Calculated properties

Task: estimate the r²SCAN on HSE06 geometries result for F on the O site next to Ba on the Hf site in monoclinic HfO2 [P21/c, No. 14] (charge 0, spin 1/2, on the O site with 3 Hf at a mean 2.08 Å, about C1 symmetry, nucleus: Hf with 7 O at 1.98 to 2.36 Å, 2.27 Å from the atom with the most spin) (remark: this charge is never the stable one; the isotropic part lacks core polarization).
Answer: isotropic ¹⁷⁷Hf hyperfine coupling a -19.1 MHz and axial ¹⁷⁷Hf hyperfine coupling b (A∥ = a + 2b) -0.58 MHz

Q: What does HSE06 give for N on the O site next to Al on the Hf site in ordered Hf0.5Zr0.5O2 [Pc, No. 7] (polar orthorhombic phase, Hf and Zr in alternate (001) planes, charge +3, spin 1/2, on the O site with 2 Hf and 1 Zr at a mean 2.11 Å, about C1 symmetry, nucleus: Hf with 7 O at 2.08 to 2.28 Å, 3.03 Å from the atom with the most spin) (remark: the isotropic part lacks core polarization)?
A: The isotropic ¹⁷⁷Hf hyperfine coupling a is 4.13 MHz and the axial ¹⁷⁷Hf hyperfine coupling b (A∥ = a + 2b) is 0.68 MHz.